Formula & Space group & Case & Method & Remark & Result \\
\hline
bare TiN (100) substrate & - & F atom (in C5H2F5O2; bonded to C; one of 4 alike) of reacted hexafluoroacetylacetone (enol) (split into C5H2F5O2 (on Ti) and F (on Ti)), coverage 0.86 × 10¹⁴ cm⁻² & r2SCAN+rVV10 & other products may be lower & bond length F-C 1.33 Å; height above the adsorbate-free surface's top heavy atom 3.0 Å \\
bare AlN (101̄0) substrate & - & F atom (in CF; bonded to C) of reacted CF2 (split into CF (on Al and N) and F (on Al)), coverage 1.08 × 10¹⁴ cm⁻² & r2SCAN+rVV10 & other products may be lower & bond length F-C 1.37 Å; height above the adsorbate-free surface's top heavy atom 1.9 Å \\
hydroxylated α-Al2O3(0001), with 15.3 bridging OH per nm² & - & F atom (bonded to C; accepting an H bond from O; one of 2 alike) of intact adsorbed CF2, coverage 0.73 per nm² & r2SCAN+rVV10 & - & bond length F-C 1.40 Å; hydrogen-bond length from H to its acceptor (accepted from O) 2.20 Å; height above the adsorbate-free surface's top heavy atom 2.1 Å \\
dried amorphous SiO₂ substrate with exposed, strained silicon sites and 1.4 × 10¹⁴ free OH groups per cm² & - & F atom (in CF2; bonded to C; one of 2 alike) of reacted CF2 (inserted into a surface Si-O bond), coverage 0.69 × 10¹⁴ cm⁻² & r2SCAN+rVV10 & one small patch, and a learned potential made the glass; the surface is metastable, as it has a lower form; other products may be lower & bond length F-C 1.36 Å; height above the adsorbate-free surface's top heavy atom 0.3 Å \\
4H-SiC & P63mc & vanadium (V, which isn't a vacancy) on Si's site next to interstitial F, 4H polytype, charge +2, Cs symmetry & r2SCAN meta-GGA & - & bond length F-C (at the defect) 1.455 Å; net spin moment 0 μB \\
hydroxylated wurtzite ZnO(0001) (5.6 bridging OH/nm²) & - & F atom (in C2F3O2; bonded to C; one of 3 alike) of the adsorbed product of the step OH* + CF3COOH → O2CCF3* + H2O, coverage 0.92 × 10¹⁴ cm⁻² & r2SCAN+rVV10 & the slab has an unscreened polarization field; the product may have lower forms & bond length F-C 1.34 Å; height above the adsorbate-free surface's top heavy atom 3.3 Å \\
O-covered Mo(110) (0.50 ML, threefold sites, 2×1) & - & F atom (bonded to C; one of 3 alike) of intact adsorbed CF3COOH, coverage 0.89 × 10¹⁴ cm⁻² & r2SCAN+rVV10 & at best metastable, as a reacted form is lower & bond length F-C 1.33 Å; height above the adsorbate-free surface's top heavy atom 2.8 Å \\
gaseous octafluorocyclobutane (C4F8) & - & F atom (bonded to C; one of 8 alike), isolated molecule & r2SCAN+rVV10 & - & bond length F-C 1.34 Å \\